DFT results

compound; symmetry; functional; calculated E_g^dir [eV]
Al3GaS4Se2; No. 8; GGA-PBEsol; 2.535